Calculated properties

When the gas-phase dissociation HfCp2H2 → HfCpH2 + Cp is calculated with ωB97M-V//ωB97X-D3(BJ) (remark: not checked against measurements), the bond dissociation energy at 0 K is 4.92 eV. We ran CCSD(T) with measured sublimation enthalpies on the reaction Ru(acac)2(CO)2(g) + 6 Zn(C2H5)2(g) → Ru(s) + 6 Zn(g) + 15 C2H4(g) + 6 CO(g) + 7 H2(g) (acac: acetylacetonate) and found that its reaction enthalpy at 298 K is 18.81 eV. When the vapor-phase elimination of atomic F from FeOF2 to give FeOF is calculated with B2GP-PLYP-D3(BJ)//ωB97X-D3(BJ) (remark: not checked against measurements; the double hybrid and the other functionals disagree; spin-contaminated; an electronic state is unsure; a ground state's spin is unsure), the bond dissociation energy at 0 K is 2.14 eV. We ran rev-vdW-DF2 on tetragonal N5Ta4 in I4/m (remark: not checked against measurements) and found that its harmonic free energy of formation at 200 °C (from solid Ta and N2 gas at 1 bar) is -0.985 eV/atom, its harmonic free energy of formation at 300 °C (from solid Ta and N2 gas at 1 bar) is -0.933 eV/atom and its harmonic free energy of formation at 400 °C (from solid Ta and N2 gas at 1 bar) is -0.881 eV/atom.